Simulation summary

compound; space group; method; average volume per atom [A^3/atom]
ordered Sn₀.₇₅Ge₀.₂₅O₂; C2/m; MACE-MPA-0 (machine-learned potential); 11.8
Ta₅Nb; Pmm2; DFT (PBEsol); 18.0